First-principles data

| Crystal | System | Theory | Remark | Zn 2p3/2 binding energy shift relative to the substrate peak [eV] | Initial-state component of the Zn 2p3/2 binding energy shift with respect to the substrate line [eV] | Final-state (screening) contribution to the Zn 2p3/2 binding energy shift from the substrate line [eV] |
|---|---|---|---|---|---|---|
| fluorinated wurtzite ZnO(10-10), with 11.9 F per nm² | surface Zn atom (bonded to 3 F and O, and to Cl of the adsorbate; 1.3 Å below the adsorbate-free surface's top heavy atom) beside reacted TaCl5 (split into Cl4Ta (on F, O and Zn) and Cl (on Zn)), coverage 0.75 per nm² | r2SCAN ΔSCF on r2SCAN+rVV10 geometries | its lab check passed, but had no case like this; the surface is metastable, as it has a lower form; other products may be lower | 0.63 | -0.03 | 0.66 |